hydroxylated monoclinic HfO₂(1̄11) slab with a terminal OH density of 2.3 nm⁻² and a bridging OH density of 2.3 nm⁻², reaction O-[C3H9Si]* + MoCl5 → O-MoCl4* + [C3H9Si]Cl at a full inhibitor layer of (dimethylamino)trimethylsilane (bound by SiMe3(NMe2) + H* → SiC3H9* + C2H7N; 3.1 per nm²), less one molecule per cell,, supercell area of 1.31 nm² | r²SCAN+rVV10 (remark: other bonds change too; the reference layer relaxed to a lower form) | q_Bader of the reacting O atom at the transition state -1.11 e | q_Bader of the reacting Si atom at the transition state 2.96 e | q_Bader of the reacting Mo atom at the transition state 2.26 e | q_Bader of the reacting Cl atom at the transition state -0.60 e
β-Si3N4(0001) with 6.0 OH and 6.0 NH per nm², carrying the product of O-H* + Ru(cymene)(chd) → O-Ru(cymene)(chd·H)*, reaction Ru(cymene)(chd·H)* + H2 → RuH(cymene)(chd·H)* + H* (with that H on an atom that held the fragment), supercell area of 1.50 nm² | r²SCAN+rVV10 (remark: not checked against measurements; a lower path may exist; the slab has a lower form) | barrier height measured from the adsorbed state 1.16 eV | apparent activation energy relative to the separated reactants 1.08 eV
bare Mo(110), reaction [C4H7O]* + MoF6 → F* + [C4H7O]MoF5* at a full inhibitor layer of butanal (bound by butanal → C4H7O* + ½ H2; 5.9 per nm²), less one molecule per cell,, 1.54 nm² cell, gas at 10 Pa | transition-state theory on r²SCAN+rVV10 (remark: not checked against measurements; from a constrained structure, not a true saddle; the adsorbed precursor is ionized, so this holds only at about one per cell; the product can fall back, so it assumes a further step that takes 1 s; with estimated vibrations) | log10(net TOF / s⁻¹) at 250 °C, without competing reactions -0.2 | log10(net TOF / s⁻¹) at 400 °C, without competing reactions -0.4 | log10(net TOF / s⁻¹) at 550 °C, without competing reactions -2.0
Cu (111), bare, reaction C4H3S* + H2 → thiophene + H* at a full inhibitor layer of thiophene (bound by thiophene → C4H3S* + ½ H2; 4.7 per nm²), in-plane cell area 1.48 nm², pressure of the gas 10 Pa | transition-state theory on rev-vdW-DF2//r²SCAN+rVV10 (remark: r2SCAN+rVV10 missed its lab check on layers' densities and losses; the loss may only thin the layer) | log10(net TOF / s⁻¹) at 150 °C, without competing reactions -10.0 | log10(net TOF / s⁻¹) at 250 °C, without competing reactions -7.6 | log10(net TOF / s⁻¹) at 350 °C, without competing reactions -6.0 | log10(net TOF / s⁻¹) at 450 °C, without competing reactions -4.8
O-covered TiN(111) (1 ML O in the sites the next N layer would occupy), 1/3 of the O carrying H, reaction Ru(C6H6)(chd) → C12H13Ru* + H* (by C-H scission; Ru(C6H6)(chd) = (benzene)(1,3-cyclohexadiene)ruthenium), supercell area of 0.93 nm² | r²SCAN+rVV10 (remark: other bonds change too) | bond distance of the new H-O bond in the final state 0.97 Å | bond distance of the new C-O bond in the final state 1.38 Å
amorphous SiO2 with 4.1 OH per nm², reaction O-[C3H9Si]* + TiBr4 → O-TiBr3* + [C3H9Si]Br at a full inhibitor layer of (dimethylamino)trimethylsilane (bound by SiMe3(NMe2) + H* → SiC3H9* + C2H7N; 2.8 per nm²), 1.45 nm² cell | r²SCAN+rVV10 (remark: one patch of a glass that a learned potential made; the slab has a lower form) | r‡(Si–Br) for the reacting atoms 2.85 Å | r‡(Ti–O) for the reacting atoms 1.99 Å | r‡(Si–O) for the reacting atoms 2.43 Å | r‡(Ti–Br) for the reacting atoms 2.51 Å
chlorine-passivated Si₀.₅Ge₀.₅(100)-(2×1) surface with a single Cl on every dimer atom, reaction Cl* + Si3H8 → SiH3* + SiH2(SiH3)Cl, in-plane cell area 1.22 nm², pressure of the gas 10 Pa | transition-state theory on HSE06-D3(BJ)//r²SCAN+rVV10 (remark: r2SCAN+rVV10 missed its lab check on sticking probabilities; a lower path may exist; one random arrangement of the alloy; with estimated vibrations) | log10(k/s⁻¹) from the adsorbed state at 250 °C -6.8
amorphous Al₂O₃ bearing 7.2 fluorine atoms per square nanometer, reaction F* + Hf(MeCp)2Me(OMe) → OMe* + Hf(MeCp)2MeF (Hf(MeCp)2Me(OMe) = methoxo(methyl)bis(methylcyclopentadienyl)hafnium), in-plane cell area 2.22 nm², pressure of the gas 10 Pa | transition-state theory on optB88-vdW//r²SCAN+rVV10 (remark: r2SCAN+rVV10 missed its lab check on sticking probabilities; a higher saddle may lie on the way; one patch of a glass that a learned potential made; the slab has a lower form) | log10(net TOF / s⁻¹) at 150 °C, without competing reactions -4.9 | log10(net TOF / s⁻¹) at 250 °C, without competing reactions -0.2 | log10(net TOF / s⁻¹) at 350 °C, without competing reactions 2.0 | log10(net TOF / s⁻¹) at 450 °C, without competing reactions 2.2
W (110), bare, reaction [C6H12BO2]* + Hf(NMe2)4 → NMe2* + [C6H12BO2]Hf(NMe2)3* (Hf(NMe2)4 = tetrakis(dimethylamido)hafnium) at a full inhibitor layer of pinacolborane (bound by HBpin → BC6H12O2* + ½ H2; 2.7 per nm²), in-plane cell area 1.48 nm², pressure of the gas 10 Pa | transition-state theory on rev-vdW-DF2//r²SCAN+rVV10 (remark: not checked against measurements; from a constrained structure, not a true saddle; with estimated vibrations) | log10(k/s⁻¹) from the adsorbed state at 250 °C -37.5
Pt (111), bare, reaction C6H9* + H2O → hexyne + OH* at a full inhibitor layer of 3-hexyne (bound by hexyne → C6H9* + ½ H2; 3.0 per nm²), in-plane cell area 1.67 nm², pressure of the gas 10 Pa | transition-state theory on rev-vdW-DF2//r²SCAN+rVV10 (remark: r2SCAN+rVV10 missed its lab check on layers' densities and losses) | Arrhenius activation energy at 250 °C, relative to the adsorbed state 1.61 eV | log10(k/s⁻¹) from the adsorbed state at 250 °C -5.5 | log10 of the back-reaction rate constant in s⁻¹ at 250 °C 3.8 | Arrhenius desorption energy E_des of the gaseous product, T = 250 °C 1.66 eV | log10 k_des (k_des in s⁻¹) for the gaseous product at 250 °C 4.8 | log10 of the reactive sticking probability at 250 °C -18.1
Ru (0001), bare, reaction Hf(MeCp)2Me2 → Hf(MeCp)Me2* + MeCp* (Hf(MeCp)2Me2 = dimethylbis(methylcyclopentadienyl)hafnium) at a full inhibitor layer of butanethiol (bound by BuSH → C4H9S* + ½ H2; 5.7 per nm²), supercell area of 1.57 nm² | rev-vdW-DF2//r²SCAN+rVV10 (remark: not checked against measurements; a surface atom is drawn up, over an unknown barrier; the top may be a constrained point on the way into the layer) | apparent activation energy relative to the separated reactants 6.87 eV | change in transition-state energy due to the inhibitor (inhibited − uninhibited, most favorable site on each) 9.22 eV
hydroxylated rutile SnO₂(110) with terminal and bridging OH at 4.7 and 4.7 per nm² respectively, reaction O-H* + Hf(NMe2)4 → O-Hf(NMe2)3* + HNMe2 (Hf(NMe2)4 = tetrakis(dimethylamido)hafnium), supercell area of 1.29 nm² | r²SCAN+rVV10 (remark: includes a surface proton's move; sensitive to the slab's thickness) | bond distance of the new Hf-O bond in the final state 2.23 Å
amorphous InGaZnO4 with 6.9 OH per nm², reaction RuCp2 → Ru(C5H5)* + C5H5* (RuCp2 = bis(cyclopentadienyl)ruthenium), 1.16 nm² cell | optB88-vdW//r²SCAN+rVV10 (remark: r2SCAN+rVV10 missed its lab check on barriers; one patch of a glass that a learned potential made; other bonds change too; the saddle may be that of another motion; the slab has a lower form) | barrier height measured from the adsorbed state 2.42 eV | apparent activation energy relative to the separated reactants 1.35 eV
amorphous MoO3 with 4.1 OH per nm² (a model of molybdenum's native oxide), reaction O-H* + MoO2Cl2 → O-MoO2Cl* + HCl at a full inhibitor layer of bis(dimethylamino)dimethylsilane (bound by SiMe2(NMe2)2 + H* → SiC4H12N* + C2H7N; 2.0 per nm²), less one molecule per cell,, 1.46 nm² cell | rev-vdW-DF2//r²SCAN+rVV10 (remark: not checked against measurements; one patch of a glass that a learned potential made) | apparent activation energy relative to the separated reactants -0.20 eV | barrier height measured from the adsorbed state 0.37 eV | change in transition-state energy due to the inhibitor (inhibited − uninhibited, most favorable site on each) -0.37 eV | reaction energy before product desorption, relative to the separated reactants -0.56 eV | energy of the separated products relative to the separated reactants -0.30 eV
hydroxylated monoclinic ZrO2(-111), with 4.5 bridging OH per nm², carrying the product of O-H* + Mo(NtBu)2(NMe2)2 → O-Mo(NtBu)2(NMe2)* + HNMe2, reaction Mo(NtBu)2(NMe2)* + H2 → MoH(NtBu)(NHtBu)(NMe2)*, in-plane cell area 1.33 nm², pressure of the gas 10 Pa | transition-state theory on rev-vdW-DF2//r²SCAN+rVV10 (remark: not checked against measurements; with estimated vibrations) | log10(k/s⁻¹) from the adsorbed state at 250 °C -5.9
bare C54-TiSi2(001), reaction MoO2Cl2 → MoO2Cl* + Cl* at a full inhibitor layer of butylphosphonic acid (bound by BuPO3H2 → PC4H10O3* + H*; 3.8 per nm²), less one molecule per cell,, 1.57 nm² cell | rev-vdW-DF2//r²SCAN+rVV10 (remark: not checked against measurements; the slab has a lower form) | reaction energy before product desorption, relative to the separated reactants -3.20 eV